When SnGeSe2 in Pmc21 is calculated with optB86b-vdW, the density is 5.77 g/cm³ and the energy above competing phases is 7 meV/atom.